Calculated properties

compound	symmetry	method	compression modulus [GPa]
B11 TiAu	-	r²SCAN	156
ScInZn2Rh2O8	C2/m	HSEsol	190
Mo₄RhPt₃ intermetallic	Amm2, orthorhombic	GGA-PBEsol	305
Li₅Zn₄ intermetallic	P3̄m1, trigonal	MACE-MPA-0 (machine-learned potential)	37
strontium aluminum oxide (Sr₃AlO)	Pm3̄m, cubic	SevenNet-l3i5 (machine-learned potential)	39
Ca2PtPd	Fm-3m	GGA-PBEsol	73
Ti6PdSn	Pm-3	PET-OMAD-S (machine-learned potential)	123
Mg₄MnRu₃Al₄ intermetallic	Immm, orthorhombic	MACE-MPA-0 (machine-learned potential)	80
Ag1 Cu1 Pb1 Se4 Zn1	I4̄, tetragonal	GGA-PBEsol	58
NbVW₂ intermetallic	P4/mmm, tetragonal	SevenNet-l3i5 (machine-learned potential)	261
Ti₅Ir intermetallic	Cmmm, orthorhombic	GGA-PBEsol	147
Ba1 Mg1 Mo1 O6 Sr1	F4̄3m, cubic	MACE-MPA-0 (machine-learned potential)	123